Calculated properties

Within r2SCAN, Ta5Ni6Sn6 in Cm is found to have a shear modulus of 79 GPa and a Young's modulus of 201 GPa.
In2Ga3Sb3As2 in Imm2 was studied in r2SCAN+rVV10, where its shear modulus equals 32 GPa and its Young's modulus equals 82 GPa.